DFT results

Compound & Symmetry & Functional & Result \\
\hline
V8Se3S & I4mm & rVV10 & volume 16 Å³/atom \\
In6P3SbAs2 & C2/m & PET-OMat-S (machine-learned potential) & formation energy 0.0 eV/atom \\